Calculated properties

Formula; Space group; Method; Result
orthorhombic LaRuZn2; No. 62; r2SCAN meta-GGA; "real part of the dielectric function at 633 nm 3.6; imaginary permittivity ε″ at 633 nm 22"
MoMnPt2; P4/mmm; r2SCAN meta-GGA; total magnetic moment per atom 0.00 μB per atom
NaSrAmWO6; Cm; r2SCAN meta-GGA; "number of electrons in occupied 2p states per O atom 4.9; occupied O 2p band center relative to the valence band maximum -3.45 eV"
monoclinic CsAgCl4; No. 15; r2SCAN meta-GGA; band gap Eg neglecting spin-orbit coupling (r2SCAN) 1.23 eV
tetragonal Pd5GaSi; No. 123; r2SCAN meta-GGA; "average QTAIM atomic volume of Pd 16.4 Å^3; average QTAIM atomic volume of Ga 12.3 Å^3; average QTAIM atomic volume of Si 9.8 Å^3"
monoclinic C8H14N2O9; No. 4; r²SCAN+rVV10; mean atomic volume 8.1 Å^3/atom
orthorhombic K2PdTeSe; No. 44; r²SCAN+rVV10; "average QTAIM atomic volume of K 22.0 Å^3; average QTAIM atomic volume of Pd 24.5 Å^3; average QTAIM atomic volume of Te 41.8 Å^3; average QTAIM atomic volume of Se 35.8 Å^3"
monoclinic InHf2Te4; No. 10; r²SCAN+rVV10; "intraband plasma frequency 2.77 eV; root-mean-square Fermi velocity 5.05 ×10⁵ m/s; resistivity–mean free path product (ρλ) 33.1 ×10⁻¹⁶ Ω m²; lowest plasma frequency ωp 0.97 eV; maximum plasma frequency 3.37 eV; ρ × λ (best axis) 21.8 ×10⁻¹⁶ Ω m²"